{"formula": "orthorhombic RuCoAl intermetallic", "sg": "Cmcm, No. 63", "case": "biaxially strained by +1.6% in the (001) plane", "xc": "r²SCAN", "average volume per atom [Å³/atom]": 13.2}
{"formula": "orthorhombic zirconium zinc antimonide (ZrZnSb₂)", "sg": "Amm2, No. 38", "xc": "r²SCAN", "average volume per atom [Å³/atom]": 22.5}
{"formula": "tetragonal MoWAl intermetallic", "sg": "I4mm, No. 107", "xc": "DFT-LDA", "D(E) averaged from about 0.2 eV below to about 0.2 eV above EF [states/eV per atom]": 0.754, "mean Fermi velocity ⟨vF⟩ [10⁵ m/s]": 3.582}
{"formula": "trigonal SrPbSO₆", "sg": "P312, No. 149", "xc": "PBEsol+D3(BJ)", "hole effective mass (harmonic mean over directions) [m_e]": 3.936}